Within LDA, the (11-20) face of ordered Ga0.6In0.4Sb (R3m) (6.7 Å film) is found to have an electron affinity of 4.6 eV.
Measurements on SnO2 (P42/mnm) find an electron affinity of 4.8 eV. Within WC, the (0001) face of stannic oxide (P3221) (10.6 Å film) is found to have an electron affinity of 5.8 eV.
Within PBE, the (001) face of GaScO3 (C2/m) (17.6 Å film) is found to have an electron affinity of 4.0 eV.
Experimentally, SiO2 (amorphous) has an electron affinity of 0.9 eV (298 K). Within LDA, the (001) surface of α-cristobalite SiO2 (P41212) (8.8 Å film) is found to have an electron affinity of 4.9 eV.